Crystal, System, Method, Al–O bond distance in the adsorbate [angstrom], C–O bond distance in the adsorbate [angstrom], Maximum C-N bond length within the adsorbate [angstrom]
Al(C2H5)2(dmap) adsorbed on Al-terminated NiAl(100), dmap: 1-dimethylamino-2-propoxide, rev-vdW-DF2, 1.91, 1.45, 1.50